- trigonal Al2TiSr3O9 (space group P-3m1, trigonal), -1% (0001) biaxial strain: DFT (r2SCAN) softest optical mode frequency at q = 0 (negative if unstable) 133.0 cm-1
- tetragonal ordered Cd0.8Hg0.2Se0.2Te0.8 (space group I-4, tetragonal), +2.4% [110] uniaxial strain, lateral dimensions fixed: hybrid DFT (HSE06) (remark: without LO-TO splitting) maximum zone-center phonon frequency (no LO-TO splitting) 162 cm-1
- Sr2Ru4Ge2AsP (space group Amm2), -1% biaxial strain in the (100) plane: PBEsol+DMFT max. long-lived d moment (PM state) 0.095 μ_B, largest instantaneous d-electron local moment 1.429 μ_B, mass enhancement factor 1.115
- triclinic AlRbBrCl5 (space group P1, triclinic): DFT (r2SCAN) (remark: doubtful) hole eff. mass (directional harmonic avg.) 6.898 m0